InAl<sub>4</sub>AsSb<sub>4</sub> [R3m]; AM05; E<sub>f</sub>: -0.1 eV atom⁻¹